DFT results

Mg2CdZn2O5 [C2] was studied in r²SCAN, where its lattice constant a equals 10.38 Å, its lattice constant b equals 4.666 Å and its lattice constant c equals 7.340 Å.
Within BEEF-vdW, Ti3Mn5In [Imm2] is found to have a density of states within about 0.4 eV of the Fermi level of 0.961 states/eV per atom.
Within r2SCAN+SOC, the La₃Pd₂CuAl₃ (101̄0) surface [P6̄2m] (18.8 Å thick) is found to have a work function of 2.47 eV.
Within HSE, the Sc₂MnGe₂ (100) surface [P4/mbm] (9.8 Å thick) (remark: not the ground state) is found to have a density of states within about 0.2 eV of the Fermi level of 0.366 states/eV per atom, a spin polarisation near the Fermi level of 14.79 % and a largest spin moment on one atom of 4.427 μB.
the IrAgGe₂ (100) surface [Pmn2₁] (5.5 Å thick) was studied in optB88-vdW, where its density of states within about 0.2 eV of the Fermi level equals 0.486 states/eV per atom.
Within r²SCAN, Mg substituting for Zr (6-fold site) in hexagonal ZrO [P-62m] (1 in 18) is found to have a density of states within about 0.4 eV of the Fermi level of 0.184 states/eV per atom.
Within HSE, NiCu₅ [Amm2] is found to have a density of states within about 0.4 eV of the Fermi level of 0.284 states/eV per atom.
Ni substituting for Cr (site 3 of 4) in TlCr3Se5 [P-1] (1 in 12) was studied in GGA-PBEsol (remark: doubtful), where its substitution energy equals 0.66 eV.
Within HSE, an Ag-for-Hg substitution in Cd₅HgS₄Se₂ [P3m1] (substitution level 1/4) (remark: doubtful: a missing or small moment may come from starting with too little spin, or none) is found to have a calculated widest gap near the Fermi level of 1.247 eV, a net spin moment of the cell of 0.000 μB and a largest spin moment on one atom of 0.000 μB.
Within rev-vdW-DF2, a Zn-for-Al substitution (next to 3 Ga, 2 Ge and 5 W) in W₃GaAl₃Ge₂ [C2] (substitution level 1/9) is found to have a density of states within about 0.4 eV of the Fermi level of 0.313 states/eV per atom.
The (010) surface of PbCuF4 [C2/m] (11.5 Å film) was studied in HSE, where its net magnetic moment equals 0.17 μB per atom.
Within HSE, a free-standing 2D crystal of WSe₂ (tungsten diselenide) is found to have an ionization potential of 5.44 eV.
SrHOI [P6₃mc] was studied in MACE-MPA-0 (machine-learned potential), where its elastic constant C44 equals 4.85 GPa, its Poisson's ratio (Hill average) equals 0.362, its longitudinal speed of sound in a polycrystal equals 3.383 km/s, its transverse speed of sound in a polycrystal equals 1.574 km/s and its elastic Debye temperature equals 184.6 K.
Ti₂PtAgAl₂ [P6̄m2] was studied in LDA (remark: doubtful: it includes the strain energy of another functional's geometry), where its formation energy equals -0.57 eV per atom.
YCu₃Ga₂ [P6/mmm] was studied in r²SCAN, where its lattice constant a equals 5.250 Å and its lattice constant c equals 3.930 Å.
BaPdInSn₂ [I4mm] was studied in HSE, where its density of states within about 0.2 eV of the Fermi level equals 0.314 states/eV per atom.
Within SCAN+rVV10, K₄Pd₂TeSe₃ [Cm] (remark: doubtful) is found to have a hole mass (harmonic mean over directions) of 1.486 m_e.
the Mg₂CdZnTe₄ (112̄0) surface [R3m] (11.2 Å thick) was studied in optB88-vdW, where its calculated smallest direct gap equals 1.984 eV.
the In₂V₂O₇ (110) surface [C2/m] (10.3 Å thick) was studied in vdW-DF-cx, where its electron affinity equals 4.95 eV.
Within SevenNet-l3i5+D3(BJ) (machine-learned potential), Y4N2Br3Cl3 [Cm] is found to have a shear modulus (Hill average) of 16.79 GPa, a Young's modulus (Hill average) of 41.69 GPa, a highest zone-centre vibration of the computed cell of 574.4 cm⁻¹, an energy of mixing from Y2NCl3 and Y2NBr3 in the C2/m structure of 1.642 meV/atom, a Poisson's ratio (Hill average) of 0.242 and a longitudinal speed of sound in a polycrystal of 3.417 km/s.
The (11-20) surface of BaMg2Ag4Zn [R-3m] (11.5 Å film) was studied in GGA-PBEsol, where its surface energy equals 0.75 J/m².
the BaAu₂GaAl (100) surface [P4/nmm] (9.2 Å thick) was studied in HISS, where its work function equals 3.53 eV.
Within GGA-PBEsol, a Mg-for-Zn substitution in chalcopyrite-type zinc germanium phosphide (substitution level 1/8) is found to have a substitution energy of -0.14 eV.
Ca₃SnSe₄ [P4/mmm] was studied in r2SCAN+SOC, where its volume equals 26.5 Å³ per atom.